Computed values

LDA predicts that wurtzite Al0.75Sc0.25N alloyed with In at 2.08% of the cation sites (stress-free, one quasi-random Al35Sc12InN48 cell, single domain) (remark: the same calculation in r2SCAN+rVV10 missed its lab check) has a piezoelectric strain coefficient d33 of 17.7 pm/V, a piezoelectric strain coefficient d31 of -6.6 pm/V, a piezoelectric strain coefficient d15 of -3.1 pm/V and a d33,f of a substrate-clamped film along the c axis of 10.10 pm/V.
r2SCAN gives Sm-substituted polar orthorhombic ZrO2 with Sm on 6.25% of cation sites and 1.56% of the O sites vacant to compensate it (stress-free, one quasi-random Zr30Sm2O63 cell, single domain, axis 1 the long one and 3 along the polarization as counted from fluorite) (remark: not checked against measurements) a piezoelectric strain coefficient d33 of -2.1 pm/V, a piezoelectric strain coefficient d31 of -3.2 pm/V, a piezoelectric strain coefficient d32 of -3.3 pm/V, a piezoelectric strain coefficient d15 of -3.9 pm/V, a piezoelectric strain coefficient d24 of 8.8 pm/V and a d33,f of a substrate-clamped film along the c axis of -4.09 pm/V.